Simulation summary

At the DFT (PBEsol) level, Mn5WSc4 (space group P4/mmm) (no spin) shows a DOS near EF (about ±0.4 eV) of 1.771 states/eV per atom and an energy relative to the FM-initialized state of 170.2 meV per Mn atom.